Calculated properties

[r2SCAN+rVV10] Cmce CoGe2(201) on P42/mnm TaO2(100): work of separation (WoS) = 0.89 J/m^2, minimum distance across the interface d_min = 1.89 angstrom, work function difference (CoGe2 minus TaO2) = 0.44 eV
[HSE06 + spin-orbit coupling] ZnTe/Hg0.0625Cd0.75Mg0.1875Se on ZnTe(001): conduction band offset ΔEc (positive if lower in ZnTe) = -1.290 eV, valence band offset ΔEv (positive if lower in Hg0.0625Cd0.75Mg0.1875Se) = 0.912 eV, calculated energy gap of ZnTe = 1.989 eV, calculated energy gap of Hg0.0625Cd0.75Mg0.1875Se = 1.611 eV
[r2SCAN+rVV10 with HSE06 band edges] Im-3m Fe(110) on P31c Si3N4(10-10) (remark: this method failed a lab check: a barrier's change between two metals on one substrate): Schottky barrier to the conduction band = 3.75 eV, Schottky barrier to the valence band = 2.40 eV
[r2SCAN with HSE06 band edges] crystalline Nb3Al deposited on HfO2, interfacial oxygen 7 nm⁻² (remark: a learned potential made the glass; doubtful): Schottky barrier to the valence band = 4.009 eV
[r2SCAN] Ru2B3 on Si(110): interface energy per unit area = 1.07 J/m^2
[r2SCAN+rVV10] WSi2(001)/Bi(0001) interface: interfacial cleavage energy = 0.97 J/m^2, adhesion energy Wad (capped at twice the metal's surface energy) = 0.62 J/m^2, contact angle = 0 degrees, metal–substrate distance = 2.45 angstrom
[a dielectric-dependent hybrid + spin-orbit coupling] BaZrO3/BaSnO3 heterojunction, strained to BaZrO3 (001) (remark: this method failed a lab check: barrier for electrons): conduction band offset ΔEc (positive if lower in BaZrO3) = -2.613 eV
[r2SCAN+rVV10] trigonal AlPO4(0001) on rhombohedral MoS2(0001): work of separation (WoS) = 0.31 J/m^2, minimum distance across the interface d_min = 2.68 angstrom